Computed values

a-SiO2 with an OH site density of 4.1 sites/nm², reaction [C5H13O2Si]* + Ru(dmbd)(CO)3 → [C5H13O2Si]Ru(dmbd)(CO)2* + CO (Ru(dmbd)(CO)3 = tricarbonyl(2,3-dimethylbutadiene)ruthenium) at a full inhibitor layer of trimethoxy(propyl)silane (bound by Si(nPr)(OMe)3 + H* → SiC5H13O2* + CH4O; 2.8 per nm²), supercell area 1.45 nm², p_gas = 10 Pa
functional: transition-state theory on optB88-vdW//r²SCAN+rVV10
remark: not checked against measurements; one patch of a glass that a learned potential made; the slab has a lower form; with estimated vibrations
Arrhenius activation energy of the reaction from the adsorbed state (250 °C): 1.93 eV
log10 of the rate constant of the reaction from the adsorbed state in s⁻¹ (250 °C): -7.6
log10 of the reverse rate constant in s⁻¹ (250 °C): 10.5
log10 of the reaction probability per collision (250 °C): -19.6